{"formula": "α-PbO2-type (TiO2)_16 cell with Ga occupying 2 and Mo occupying 1 of the Ti positions", "case": "stress-free, lowest-energy arrangement identified", "xc": "HSE06 on r2SCAN+rVV10 geometries", "remark": "the same calculation in r2SCAN+rVV10 missed its lab check; these methods wrongly put other TiO2 phases below rutile; the α-PbO2-type cell's phonons weren't tested", "energy difference ΔE relative to the rutile structure [meV per formula unit]": -4.4}
{"formula": "anatase TiO2 co-doped with 1 Y and 1 P on Ti sites per 16 formula units", "case": "stress-free, lowest-energy arrangement identified", "xc": "DFT (PBEsol)", "remark": "the same calculation in r2SCAN+rVV10 missed its lab check; the rutile cell can't hold a distortion that may lower it; these methods wrongly put other TiO2 phases below rutile", "energy difference ΔE relative to the rutile structure [meV per formula unit]": -61.1}
{"formula": "α-PbO2-type (TiO2)_12 cell with Zn occupying 4 and Ta occupying 8 of the Ti positions", "case": "stress-free, lowest-energy arrangement identified", "xc": "DFT (PBEsol)", "remark": "the same calculation in r2SCAN+rVV10 missed its lab check; these methods wrongly put other TiO2 phases below rutile; the α-PbO2-type cell's phonons weren't tested", "energy difference ΔE relative to the rutile structure [meV per formula unit]": 24.0}
{"formula": "α-PbO2-type polymorph of TiO2 with 1 B-for-Ti and 1 F-for-O substitutions in 16 f.u.", "case": "stress-free, lowest-energy arrangement identified", "xc": "DFT (LDA)", "remark": "the same calculation in r2SCAN+rVV10 missed its lab check; the rutile cell can't hold a distortion that may lower it; these methods wrongly put other TiO2 phases below rutile; the α-PbO2-type cell's phonons weren't tested", "energy difference ΔE relative to the rutile structure [meV per formula unit]": -5.2}